monoclinic Sr$_{4}$Mg$_{2}$Sb$_{3}$As [#8] was studied in LDA (remark: doubtful: it includes the strain energy of another functional's geometry), where its energy of mixing from Sr2MgSb2 and Sr2MgAs2 in the Cmc21 structure equals 3.615 meV/atom.
orthorhombic Sr$_{2}$MgSbAs [#36] was studied in LDA (remark: doubtful: it includes the strain energy of another functional's geometry), where its energy of mixing from Sr2MgSb2 and Sr2MgAs2 in the Cmc21 structure equals -3.749 meV/atom.
monoclinic Sr$_{4}$Mg$_{2}$SbAs$_{3}$ [#8] was studied in LDA (remark: doubtful: it includes the strain energy of another functional's geometry), where its energy of mixing from Sr2MgSb2 and Sr2MgAs2 in the Cmc21 structure equals 2.725 meV/atom.